DFT results

Within MACE-MPA-0 (machine-learned potential), CuAu-type GaInP2 (-0.5% strain applied along the [001] axis) is found to have a cell volume per atom of 24 Å^3/atom.
Within r2SCAN+D4, In2Si2O7 in C2/m is found to have a ΔEf of -2.6 eV/atom.